DFT results

- CaCoNi2Ga4 (R-3m), (11-20) surface, 6.0 Å film: r²SCAN nearest-neighbor distance averaged over all atoms 2.467 angstrom, film thickness t from the outermost nuclear positions 4.248 angstrom, minimum interatomic distance 2.340 angstrom
- Au5Cu4Ga2 (C2/m), (100) surface, 12.8 Å film: PBEsol nearest-neighbor distance averaged over all atoms 2.583 angstrom, film thickness t from the outermost nuclear positions 12.27 angstrom, minimum interatomic distance 2.476 angstrom
- Sr3PdSn3Bi2 (P-62m), (10-10) surface, 7.1 Å film: r²SCAN nearest-neighbor distance averaged over all atoms 3.020 angstrom, film thickness t from the outermost nuclear positions 5.333 angstrom, minimum interatomic distance 2.929 angstrom
- SrPdSi (P213), (001) surface, 13.0 Å thick: r²SCAN nearest-neighbor distance averaged over all atoms 2.591 angstrom, film thickness t from the outermost nuclear positions 11.63 angstrom, minimum interatomic distance 2.289 angstrom
- AgCuSb (I4/mmm), (001) surface, 12.6 Å thick: r²SCAN nearest-neighbor distance averaged over all atoms 2.701 angstrom, film thickness t from the outermost nuclear positions 9.985 angstrom, minimum interatomic distance 2.650 angstrom
- TiVMo2N4 (P3m1), (11-20) surface, 5.6 Å thick: r²SCAN nearest-neighbor distance averaged over all atoms 1.975 angstrom, film thickness t from the outermost nuclear positions 4.143 angstrom, minimum interatomic distance 1.868 angstrom
- MgLaPt4Al2 (R-3m), (11-20) surface, 10.7 Å film: r²SCAN nearest-neighbor distance averaged over all atoms 2.611 angstrom, film thickness t from the outermost nuclear positions 9.396 angstrom, minimum interatomic distance 2.472 angstrom
- RhPd, (11-20)-oriented film, approx. thickness 10 Å, Au instead of the outermost Pd: PBEsol nearest-neighbor distance averaged over all atoms 2.626 angstrom, vertical distance between the top and bottom atoms 8.359 angstrom, shortest interatomic distance between a substituted site and the remainder of the film 2.697 angstrom
- Sr2Cu3Al6 (P-62m), (10-10) surface, 20.1 Å thick: r²SCAN nearest-neighbor distance averaged over all atoms 2.599 angstrom, film thickness t from the outermost nuclear positions 18.03 angstrom, minimum interatomic distance 2.334 angstrom
- LiZrSe2, (11-20)-oriented film, approx. thickness 11 Å, S instead of the outermost Se: PBEsol nearest-neighbor distance averaged over all atoms 2.551 angstrom, vertical distance between the top and bottom atoms 9.273 angstrom, shortest interatomic distance between a substituted site and the remainder of the film 2.444 angstrom
- Fe2Ir (C2/m), (100) surface, 16.7 Å film: r²SCAN nearest-neighbor distance averaged over all atoms 2.503 angstrom, film thickness t from the outermost nuclear positions 16.09 angstrom, minimum interatomic distance 2.412 angstrom
- BaNi2Si, (100)-oriented film, approx. thickness 10 Å, Ca instead of the outermost Ba: PBEsol nearest-neighbor distance averaged over all atoms 2.449 angstrom, vertical distance between the top and bottom atoms 8.046 angstrom, shortest interatomic distance between a substituted site and the remainder of the film 2.850 angstrom